First-principles data

1. gas-phase dissociative ionization e⁻ + EtCOOH → C2H5⁺ + HOCO + 2 e⁻, parent molecule: propionic acid: B2GP-PLYP-D3(BJ)//ωB97X-D3(BJ) (remark: this method's mean absolute error is over its lab check's limit) thermodynamic threshold (T = 0 K) 12.01 eV
2. low-cristobalite SiO₂(101) with 4.9 single silanol groups per square nanometre, reaction O-W(NtBu)2(NMe2)* + H2O → O-W(NtBu)2(OH)* + HNMe2 (co-reactant's ligand exchange; following O-H* + W(NtBu)2(NMe2)2 → O-W(NtBu)2(NMe2)* + HNMe2; the grafted W is bonded to one O of the surface), A = 1.63 nm² per surface cell: HSE06-D3(BJ)//r2SCAN+rVV10 (remark: not checked against measurements) reactant adsorption energy (negative if bound) -0.73 eV, ΔE_rxn from the separated reactants to the separated products 0.18 eV, E(separated products, best site found) − E(separated reactants) 0.02 eV, reaction energy ΔE, separated reactants → adsorbed products (before desorption) -0.70 eV, desorption energy of the volatile product 0.88 eV
3. a-InGaZnO (In:Ga:Zn = 2:1:3), O atom (bonded to 1 Ga and 3 Zn at 1.83 to 2.19 Å), defect-free, melt-quenched sample 1: r2SCAN with semicore states (remark: such values missed their lab check; a learned potential made the glass) nuclear quadrupole coupling constant C_Q of ¹⁷O -4.48 MHz
4. polar orthorhombic (Pca21) Hf₀.₅Zr₀.₅O₂ with Zn on 3.12% of the cation sites and compensating vacancies on 1.56% of the O sites, single-domain (111) epitaxial film at 0% in-plane biaxial strain, single Zr₁₆Hf₁₅ZnO₆₃ SQS, 1 ∥ long axis, 3 ∥ polarization defined relative to the fluorite phase: r2SCAN+rVV10 frozen-ion piezoelectric constant e33 0.60 C m⁻², e33 (internal-strain contribution) -2.01 C m⁻², unrelaxed-ion elastic constant C33 430 GPa
5. gaseous TaMe5, name: pentamethyltantalum: ωB97M-V without VV10//ωB97X-D3(BJ) total dipole moment 1.44 D
6. vacancy-compensated Sc-doped Hf₀.₅Zr₀.₅O₂ (monoclinic, P21/c) with 18.8% Sc on cation sites and 4.69% vacancies on O sites, fully relaxed, single Hf₁₃Zr₁₃Sc₆O₆₁ SQS: HSE (remark: not checked against measurements) mean optical dielectric constant 4.26
7. near-interface Si dangling bond backed by three C, Al₂O₃ on 4H-SiC(0001), 0.9 Å into the 4H-SiC from interface 1, the Si face, (0001), of 4H-SiC against Al2O3, total charge 0, reaction: Si• + H2 → Si-H + H: LC-ωPBE (remark: one path at one site in one model; the same calculation in HSE06 missed its lab check) energy of the initial state with respect to the neutral dangling bond plus free H₂ 0.96 eV, ΔE_rxn (separated reactants → separated products) 0.67 eV
8. bare Ru(0001) surface, reaction [C2F3O2]* + Ru(tmm)(CO)3 → [C2F3O2]Ru(tmm)(CO)2* + CO (Ru(tmm)(CO)3 = tricarbonyl(trimethylenemethane)ruthenium) at a full inhibitor layer of CF3COOH (bound by CF3COOH → C2O2F3* + ½ H2; 6.3 per nm²), less one molecule per cell,, A = 1.57 nm² per cell: rev-vdW-DF2//r2SCAN+rVV10 (remark: not checked against measurements) energy of the adsorbed products relative to the separated reactants 2.46 eV